KPdF5 [P212121], (110) surface / r2SCAN meta-GGA / specific surface energy 0.23 J m⁻²
orthorhombic BaIn$_{2}$O$_{4}$ [Pna2$_{1}$], (010) slab / r2SCAN meta-GGA / specific surface energy 0.88 J m⁻²
tetragonal KMnTe$_{2}$ [I-4m2], (114) slab / r2SCAN meta-GGA / specific surface energy 0.13 J m⁻²
tetragonal KBa$_{2}$Bi$_{2}$O$_{7}$ [I4/mmm], (100) slab / r2SCAN meta-GGA / specific surface energy 0.68 J m⁻²
elpasolite-type K2LiFeF6 [Fm-3m], (111) surface / r2SCAN meta-GGA / specific surface energy 0.46 J m⁻²
monoclinic AgMgBeAlTe$_{4}$ [Pc], (010) slab / r2SCAN meta-GGA / specific surface energy 0.29 J m⁻²
monoclinic Ca$_{3}$Rh [C2/m], (001) slab / r2SCAN+rVV10 / specific surface energy 0.36 J m⁻²
orthorhombic CdAsP [I2$_{1}$2$_{1}$2$_{1}$], (211) slab / r2SCAN+rVV10 / specific surface energy 0.74 J m⁻²